Calculated properties

With HSE06 hybrid DFT, we obtain for a (11-20)-oriented film of CrMgRbBr6 (thickness ≈ 10 Å) an ionisation energy of 7.39 eV.